Simulation summary

r2SCAN run on Ga dangling bond (backed by two As and one O) with added SH near the interface of Al2O3 on cation-terminated In0.5Ga0.5As(001), in In₀.₅Ga₀.₅As, 0.3 Å from the lower cation-terminated In₀.₅Ga₀.₅As(001)/Al₂O₃ interface (no. 2) (remark: one site in one model; the site was built around H, so may be tight; a lower structure may be missing; the passivant also bonds to other atoms; not checked against measurements) finished: passivation reaction energy (negative if exothermic) exchanging atoms with orthorhombic S8 and H2 molecules (Fermi level at mid-gap of In0.5Ga0.5As) = -0.85 eV, passivation reaction energy (negative if exothermic) from H₂S, releasing 1/2 H₂, Fermi level at mid-gap of In₀.₅Ga₀.₅As = -0.57 eV